Calculated properties

formula; space group; functional; result; expt.
I2 Mg1 O8; P2; DFT (r2SCAN); "density 4.99 g/cm³; energy above competing phases 191 meV/atom; cohesive energy 3.06 eV/atom"; -
Eu3 I3 P1; Cc; r²SCAN+rVV10; "density 6.19 g/cm³; energy above competing phases 130 meV/atom; cohesive energy 3.80 eV/atom"; -
S2 Se2 Sn1 Tl4; Cc; r²SCAN+rVV10; "density 7.22 g/cm³; energy above competing phases 15 meV/atom; cohesive energy 3.19 eV/atom"; -
Th2Pt2Sn; Cmmm; DFT (r2SCAN); "density 13.20 g/cm³; energy above competing phases 69 meV/atom; cohesive energy 6.46 eV/atom; states at Fermi level 0.61 per eV per atom"; -
S8O; P-1; rev-vdW-DF2; "density 2.09 g/cm³; energy above competing phases 61 meV/atom"; S8O (Pca21): density = 2.13 g/cm³
Fe2NiIrPt; Cm; DFT (r2SCAN); "density 14.16 g/cm³; energy above competing phases 116 meV/atom; states at Fermi level 0.76 per eV per atom"; -
Ba3 Cr1 S5; P63/mcm; r²SCAN+rVV10; "density 4.71 g/cm³; energy above competing phases 48 meV/atom; cohesive energy 4.77 eV/atom; states at Fermi level 0.06 per eV per atom"; -
FeN; Fm-3m; DFT (r2SCAN); "density 6.16 g/cm³; energy above competing phases 215 meV/atom; cohesive energy 4.65 eV/atom; states at Fermi level 0.11 per eV per atom"; -
Cd1 Cl1 S2 Zn1; P-3m1; rev-vdW-DF2; "density 4.10 g/cm³; energy above competing phases 156 meV/atom"; -
Sr3Ag2Zn4Ga6; I4/mmm; DFT (PBEsol); "density 6.37 g/cm³; states at Fermi level 0.39 per eV per atom"; -
LiCuF4; I41md; DFT (r2SCAN); "density 4.02 g/cm³; energy above competing phases 6 meV/atom; cohesive energy 3.68 eV/atom"; -
Hg1 Na2 Se4 Sn1; I-4; r²SCAN+rVV10; "density 4.74 g/cm³; cohesive energy 2.89 eV/atom"; -
Fe2 La1 Si2; I4/mmm; DFT (r2SCAN); "density 5.94 g/cm³; cohesive energy 5.00 eV/atom; states at Fermi level 0.53 per eV per atom"; -
Cu1 O2 Zn1; P42/mmc; DFT (r2SCAN); "density 5.87 g/cm³; energy above competing phases 48 meV/atom"; -
EuVHO2; P4/mmm; DFT (r2SCAN); "density 7.07 g/cm³; energy above competing phases -13 meV/atom; cohesive energy 5.26 eV/atom; states at Fermi level 0.46 per eV per atom"; -
Bi1 Mg2 Na3 O6; C2/m; DFT (r2SCAN); "density 5.09 g/cm³; energy above competing phases -15 meV/atom; cohesive energy 4.19 eV/atom"; -